First-principles data

formula  symmetry  functional  volume [Å³ per atom]
Lu₃CuO₆  P1̄, no. 2  SevenNet-l3i5 (machine-learned potential)  12.4